Calculated properties

We ran HSEsol on Nb$_6$PtSn (space group Pm-3) and found that its volume is 17 Å³/atom.
We ran HSE06 hybrid DFT on TiTaB$_2$ (space group Amm2) and found that its formation energy is -1.0 eV/atom.
We ran DFT (PBEsol) on W$_2$IrPt (space group I4/mmm) (remark: without LO-TO splitting) and found that its highest zone-center phonon frequency is 198 cm-1.
We ran DFT (PBEsol) on Sc$_2$GaC (space group R3m) (remark: without LO-TO splitting) and found that its highest zone-center phonon frequency is 520 cm-1.
When BaSn$_2$O$_3$ (space group C2/c) ([001], [010] shear strain component = +1.5%) is calculated with DFT (PBEsol), the lowest optical phonon at the zone centre (negative if imaginary) is 41.72 cm⁻¹, the mean electronic relative permittivity is 6.203 and the long-wavelength refractive index (mean over directions) is 2.491.
When TiGeSi (space group F222) is calculated with TM, the formation energy is -0.6 eV/atom.
We ran MACE-MPA-0 (machine-learned potential) on LuGaO$_3$ (space group Imma) and found that its lowest optical phonon at the zone centre (negative if imaginary) is -101.9 cm⁻¹.
We ran MACE-MPA-0 (machine-learned potential) on ordered Si$_{0.5}$Ge$_{0.1}$Sn$_{0.4}$ (space group R3m) and found that its bulk modulus is 66 GPa.